1. TiNi2Al (space group Fm-3m), (110) surface, 4.1 Å film: DFT-PBEsol γ_surf 2.06 J/m2
2. YLuSc2O6 (space group R3), neutral Sc-on-Lu antisite, 40-atom cell, from the pure elements: DFT-r2SCAN E_form 0.18 eV
3. ordered Sn0.25Ge0.75Se2 (space group C2), neutral missing germanium atom (site 1 of 2), 36-atom cell: DD-RSH-CAM calculated largest energy gap near the Fermi level 1.888 eV, calculated HOMO-LUMO gap 1.888 eV
4. CoNi4Si10 (space group I4/m), (101) surface, 9.1 Å film: DFT-r2SCAN electronic density of states near the Fermi level (within about 0.2 eV) 0.336 states/eV per atom
5. CdGeBr4 (space group C2/m): rev-vdW-DF2 volume 29.4 Å³/atom
6. Sr2LaCu9 (space group C2/m), neutral lanthanum-on-strontium antisite, 36-atom cell: r2SCAN+SOC electronic density of states near the Fermi level (within about 0.4 eV) 0.518 states/eV per atom
7. Zr4GaPN2 (space group P-6m2), (11-20) surface, 6.6 Å film: DFT (LDA) electronic density of states near the Fermi level (within about 0.2 eV) 0.564 states/eV per atom
8. ordered Hf0.5Zr0.5GeAs (space group P4mm), neutral missing hafnium atom, 24-atom cell: DFT-PBEsol electronic density of states near the Fermi level (within about 0.4 eV) 0.470 states/eV per atom
9. TiAl2 (space group Cmmm): HSE12s electronic density of states near the Fermi level (within about 0.4 eV) 0.335 states/eV per atom
10. Sc4AlAs3Se3 (space group Pmm2): rMS-RPBEl enthalpy of mixing ΔH_mix from the Pmm2 end members Al5As3Se3 and Sc5As3Se3 4.396 meV/atom
11. Hf4ZrCu (space group P4/mmm), Sc substituting for Zr, 1 in 4: AM05 (remark: doubtful: it includes the strain energy of another functional's geometry) substitution energy 0.05 eV
12. Ti3VC2P2 (space group P3m1), neutral vanadium-on-titanium antisite (site 3 of 3), 32-atom cell, from the pure elements: PET-MAD-S 1.6 (machine-learned potential) E_form 0.94 eV